Calculated properties

WReBe4 in P63mc by r2SCAN meta-GGA => theoretical density 11.21 g/cc, crystal binding energy relative to isolated atoms 5.51 eV atom⁻¹, electronic DOS g(E$_{F}$) 0.219 per eV per atom